Q: What does HSE06 on r2SCAN geometries give for an O atom (bonded to 2 In and 1 Zn at 1.94 to 2.17 Å) in amorphous InGaZnO4 (defect-free, quenched sample 1) (remark: such values missed their lab check; a learned potential made the glass)?
A: The ¹⁷O quadrupole coupling constant (C_Q) is 4.84 MHz.